When an isolated neutral Ta–Pb atom pair (in the lowest electronic state located) is calculated with scalar-relativistic r²SCAN, the ε_HOMO(R = 1 Å) is -4.82 eV, the ε_HOMO(R = 1.1 Å) is -4.67 eV, the ε_HOMO(R = 1.2 Å) is -5.32 eV, the ε_HOMO(R = 1.3 Å) is -5.07 eV, the ε_HOMO(R = 1.4 Å) is -4.91 eV and the ε_HOMO(R = 1.5 Å) is -4.77 eV.